Calculated properties

With r2SCAN, we obtain for migration of the Cr interstitial in molybdenum hemicarbide (space group Pbcn) (axes a < c < b) a Bader charge on Cr at the saddle point of 0.38 e, a Cr magnetic moment at the saddle point of 0 Bohr magnetons, a transition-state relaxation volume of 14.3 Å³, a d_min(Cr-Mo) at the TS of 2.13 Å and a d_min(Cr-C) at the TS of 2.15 Å.